Computed values

We ran vdW-DF3-opt2 on PdCrO2 (space group R-3m) (remark: in its own antiferromagnetic order) and found that its total magnetic moment per atom is 0.0 μ_B/atom.